[HSE06] Rb2VAs2 (Ibam): computed smallest valence-to-conduction band separation at the same k-point = 0.82 eV
[HSE06] olivine-type Mn2SnSe4: computed smallest valence-to-conduction band separation at the same k-point = 1.42 eV, computed fundamental gap including spin–orbit effects = 1.32 eV
[HSE06] C14H26CoO20S2 (P-1): computed smallest valence-to-conduction band separation at the same k-point = 3.80 eV
[HSE06] RbTl2TmCl6 (R-3) (remark: 4f levels left out): computed smallest valence-to-conduction band separation at the same k-point = 5.08 eV
[HSE06] potassium indium bromide K3In4Br8 (C2/m): computed smallest valence-to-conduction band separation at the same k-point = 0.94 eV
[HSE06] Gd3NbO4S3 (Pna2_1): computed smallest valence-to-conduction band separation at the same k-point = 3.41 eV
[HSE06] nickel protactinium oxide NiPa2O6 (Pnnm): computed smallest valence-to-conduction band separation at the same k-point = 4.56 eV, computed fundamental gap including spin–orbit effects = 4.24 eV
[HSE06] Fr2SeCl6 (Fm-3m): computed smallest valence-to-conduction band separation at the same k-point = 3.55 eV, computed fundamental gap including spin–orbit effects = 3.34 eV, computed minimum vertical band gap in the presence of SOC = 3.53 eV
[HSE06] sodium lanthanum neptunium sulfide Na3La2NpS6 (C2/m): computed smallest valence-to-conduction band separation at the same k-point = 2.17 eV
[r2SCAN] Zn2(SeO4)(TeO3) (P2_1): computed smallest valence-to-conduction band separation at the same k-point = 4.15 eV, computed fundamental gap including spin–orbit effects = 4.05 eV
[HSE06] C18H14O (P-1): computed smallest valence-to-conduction band separation at the same k-point = 2.61 eV, computed fundamental gap including spin–orbit effects = 2.56 eV
[HSE06] Cs4NaCuO2Se (P4/mmm): computed smallest valence-to-conduction band separation at the same k-point = 2.26 eV, computed fundamental gap including spin–orbit effects = 2.23 eV
[HSE06] Na5P3O10 (C2/c): computed smallest valence-to-conduction band separation at the same k-point = 6.72 eV, computed fundamental gap including spin–orbit effects = 6.58 eV
[HSE06] calcium aluminum rhodium oxide Ca2AlRhO6 (P2_1/c): computed smallest valence-to-conduction band separation at the same k-point = 0.82 eV
[r2SCAN+rVV10] C16H24B2P2 (P-1): computed smallest valence-to-conduction band separation at the same k-point = 4.27 eV
[r2SCAN] HgGeF6 (R-3): computed smallest valence-to-conduction band separation at the same k-point = 3.53 eV, computed fundamental gap including spin–orbit effects = 3.35 eV